Computed values

| Crystal | Space group | System | Theory | Remark | Result | observed |
|---|---|---|---|---|---|---|
| Mo<sub>2</sub>CSi | P6<sub>3</sub>/mmc | - | HSE | - | lowest zone-centre optic mode frequency (negative when imaginary) 78.68 cm^-1 | - |
| LaScOs | P4/nmm | - | PET-MAD-S 1.6 (machine-learned potential) | doubtful: it relaxed to a cell whose proportions differ from the given one's by over 8% | lowest zone-centre optic mode frequency (negative when imaginary) 49.39 cm^-1 | - |
| K<sub>2</sub>TlPO<sub>4</sub> | Imm2 | - | GGA-PBEsol | - | lowest zone-centre optic mode frequency (negative when imaginary) 28.20 cm^-1; mean electronic dielectric constant ε<sub>∞</sub> 3.245; orientationally averaged refractive index in the long-wavelength limit 1.802 | - |
| wurtzite GaAs | P63mc | +3% biaxial strain in the (11-20) plane | Tersoff (force field) | - | lowest zone-centre optic mode frequency (negative when imaginary) 90.10 cm^-1 | - |
| Ta<sub>2</sub>PdSb<sub>3</sub> | P-4m2 | - | HSE | - | lowest zone-centre optic mode frequency (negative when imaginary) 75.84 cm^-1 | - |
| AgSnGaF<sub>6</sub> | P312 | -1% (11-20) biaxial strain | GGA-PBEsol | - | lowest zone-centre optic mode frequency (negative when imaginary) -34.34 cm^-1; mean electronic dielectric constant ε<sub>∞</sub> 3.166; orientationally averaged refractive index in the long-wavelength limit 1.779 | - |
| Ge<sub>3</sub>Si<sub>7</sub> | Imm2 | -0.5% [010] uniaxial strain | SevenNet-l3i5 (machine-learned potential) | - | lowest zone-centre optic mode frequency (negative when imaginary) 74.28 cm^-1 | - |
| TiNbMoCu<sub>5</sub> | P4/mmm | - | GGA-PBEsol | - | lowest zone-centre optic mode frequency (negative when imaginary) 132.8 cm^-1; basal-plane resistivity due to electron-phonon scattering at 300 K 22.87 μΩ cm; phonon resistivity ρ<sub>ph</sub> parallel to c at T = 300 K 127.7 μΩ cm; electron-phonon coupling constant λ 0.382; mean free path of electrons at 300 K 4.297 nm | - |
| LaAgSSe | R-3m | - | GGA-PBEsol | - | lowest zone-centre optic mode frequency (negative when imaginary) 24.21 cm^-1 | - |
| Mg<sub>2</sub>Cd<sub>2</sub>Hg<sub>2</sub>TeS<sub>5</sub> | C2 | +1.5% [010] uniaxial strain | GGA-PBEsol | - | lowest zone-centre optic mode frequency (negative when imaginary) 20.88 cm^-1 | - |
| pyrite-type GeN<sub>2</sub> | Pa-3 | +0.5% (001) biaxial strain | GGA-PBEsol | - | lowest zone-centre optic mode frequency (negative when imaginary) 214.6 cm^-1; mean electronic dielectric constant ε<sub>∞</sub> 7.524; orientationally averaged refractive index in the long-wavelength limit 2.743 | - |
| MgNb<sub>2</sub>Ni<sub>3</sub> | P4/mmm | - | HSE | - | lowest zone-centre optic mode frequency (negative when imaginary) 95.15 cm^-1 | - |
| coesite (SiO<sub>2</sub>) | - | +0.5% (010) biaxial strain | GGA-PBEsol | - | lowest zone-centre optic mode frequency (negative when imaginary) 73.55 cm^-1; mean electronic dielectric constant ε<sub>∞</sub> 2.675; orientationally averaged refractive index in the long-wavelength limit 1.635 | unstrained SiO2 (amorphous): electronic permittivity 2.25; unstrained SiO2 (coesite, C2/c): refractive index 1.6 (at 589 nm) |
| In<sub>2</sub>Al<sub>2</sub>N<sub>3</sub>P | Cm | +0.5% [001] uniaxial strain | GGA-PBEsol | - | lowest zone-centre optic mode frequency (negative when imaginary) 84.82 cm^-1 | - |
| Sn<sub>3</sub>Ge<sub>2</sub>S<sub>10</sub> | P-3m1 | -0.8% (0001) biaxial strain | r²SCAN+rVV10 | - | lowest zone-centre optic mode frequency (negative when imaginary) 15.70 cm^-1 | - |
| paramontroseite VO<sub>2</sub> | - | +1.2% (010) biaxial strain | r²SCAN | - | lowest zone-centre optic mode frequency (negative when imaginary) 39.02 cm^-1 | - |